When Al2NP (11-20) (P3m1, No. 156) (10.5 Å slab) is calculated with DFT-PBEsol (remark: doubtful: it includes the strain energy of another functional's geometry), the γ_surf is 0.30 J m-2.